DFT results

r2SCAN meta-GGA gives Bi5Sb3Te12 [Pm] (remark: doubtful) a hole mass (harmonic mean over directions) of 0.443 m_e.
PBE+D3(BJ) predicts that cubic Cs2NaAlF6 [Fm-3m, #225] (remark: doubtful) has a hole mass (harmonic mean over directions) of 5.045 m_e.
DFT (PBEsol) predicts that Ge2ZrTiO6 [Fm-3m] (remark: doubtful) has a hole mass (harmonic mean over directions) of 1.556 m_e.
r2SCAN meta-GGA gives orthorhombic In6P5As [C222, #21] (+2.4% (001) biaxial strain) a hole mass (harmonic mean over directions) of 0.115 m_e, an energy relative to the unstrained cell of 8.054 meV/atom and a mean in-plane stress, positive in tension of 2.029 GPa.